DFT results

## CHC adsorbed on Ru(10$\bar{1}$5), lateral cell area: 1.35 nm²
rev-vdW-DF2 results
remark: at best metastable in rev-vdW-DF2
mean reaction energy per adsorbate for forming the adlayer from CH$_4$(g) and H$_2$(g), at 10.3 nm⁻²: 2.36 eV

## monoclinic HfO$_2$ of space group P21/c doped with Al (6.25% of cation sites) and Ce (3.12% of cation sites), compensated by vacancies on 1.56% of O sites, zero pressure, one Hf$_{29}$Al$_2$CeO$_{63}$ SQS
HSE06 on r2SCAN+rVV10 geometries results
remark: not checked against measurements
energy relative to the polar orthorhombic Pca2_1 phase: -59.3 meV per formula unit

## Sc/Nb co-doped tetragonal HfO$_2$ (P42/nmc) with 3.12% Sc and 3.12% Nb on the cation sites, zero pressure, one Hf$_{30}$ScNbO$_{64}$ SQS
HSE06 on r2SCAN+rVV10 geometries results
remark: not checked against measurements
calculated band gap (counting any defect levels): 4.94 eV

## W in place of one Si atom 1.5 Å below the Si-terminated IrSi(011) surface, axes b < a < c
rev-vdW-DF2 results
remark: this method missed its lab check on pure metals; a whole plane shifted sideways, so it may depend on the slab's size
E$_f$(W_Si) with respect to solid W and Si: 2.06 eV

## wurtzite-structure Ga$_{0.75}$Sc$_{0.25}$N with 8.33% of its cation sites occupied by B, zero pressure, one Ga$_{32}$Sc$_{12}$B$_4$N$_{48}$ SQS, single-domain state
r2SCAN meta-GGA results
remark: not checked against measurements
elastic stiffness C$_{11}$: 274 GPa
elastic stiffness C$_{12}$: 128 GPa
elastic stiffness C$_{13}$: 113 GPa
elastic stiffness C$_{33}$: 269 GPa
elastic stiffness C$_{44}$: 80 GPa

## molybdenum disilicide in I4/mmm, No. 139, anti-site disordering, long-range order parameter S = 0.76, with 1 fully ordered and 0 fully disordered, static lattice, directionally averaged
r2SCAN + Kubo-Greenwood on PBEsol geometries results
remark: not checked against measurements; the true value may be far higher, owing to localization; the host has few or slow carriers, so it may be off severalfold; run without spin, though such a defect may be magnetic
ρ$_0$: 435 uOhm cm

## free-standing ($\bar{1}$11) slab of monoclinic (P21/c) Hf$_{0.5}$Zr$_{0.5}$O$_2$ with 5 cation layers, alternating Hf and Zr planes, 1×2 supercell, clean surfaces
r2SCAN on r2SCAN+rVV10 geometries results
remark: not checked against measurements
γ$_{surf}$ (mean of both faces): 1.20 J/m2
energy with respect to the bulk monoclinic (P21/c) phase: 328.3 meV per cation
absolute difference in E$_{vac}$ between the top and bottom surfaces: 0.00 eV

## CHCHCO(ads) → CCHCO(ads) + H(ads) on the Rh(111) surface
rev-vdW-DF2 results
remark: this method missed its lab check
activation energy from the adsorbed reactant: 0.50 eV

## N dangling bond bonded to two Si, close to the interface of Si$_3$N$_4$ on (001) Si, 1.6 Å into the amorphous Si3N4 from interface 2, total charge +1, reaction: N-H → bare N + H in a nearby bond
HISS + transition-state theory with a kT/h prefactor results
remark: one path at one site in one model; the atom ends bonded to another, not bare; a carrier stays in the bands, so the reacting atoms have another charge; not checked against measurements
log10(k$_{rev}$/s⁻¹) with zero-point energy correction at 125 °C: -3.7
log10(k$_{rev}$/s⁻¹) with zero-point energy correction at 400 °C: 3.3

## 4H-silicon carbide, Be-for-C substitution (Be$_\text{C}$), 4H phase, carbon k position, q = -2, 1×10²⁶ defects/m³, no scattering by free electrons or holes
HSE06 (partly with r2SCAN force constants) + T-matrix and Boltzmann transport results
remark: the same calculation in r2SCAN missed its lab check on dopants that give free carriers; the defect's scattering is probably a little low; the change in the bonds probably reaches beyond the atoms calculated
lattice thermal conductivity perpendicular to the c axis at 300 K: 305 W m⁻¹ K⁻¹
c-axis lattice thermal conductivity κ$_L$ at 300 K: 262 W m⁻¹ K⁻¹

## isolated neutral Ar–Pd diatomic system, lowest potential curve found, separated-atom asymptote set to zero
scalar-relativistic PBE0 results
remark: not checked against measurements
V(r = 2 Å): 0.897 eV
V(r = 2.2 Å): 0.199 eV
V(r = 2.4 Å): -0.016 eV

## CH$_2$CHCCH$_2$* + O* -> CH$_2$CHCCH* + OH* on Ir (211)
harmonic transition-state theory on rev-vdW-DF2 results
remark: this method missed its lab check on barriers; a much lower path may exist
log10 of the forward rate constant in site⁻¹ s⁻¹ at 200 °C and unit coverages: -3.6
log10 of the forward rate constant in site⁻¹ s⁻¹ at 300 °C and unit coverages: -0.7
log10 of the forward rate constant in site⁻¹ s⁻¹ at 400 °C and unit coverages: 1.3
log10 of the site-normalized backward rate constant in s⁻¹ at unit coverages, 300 °C: -2.7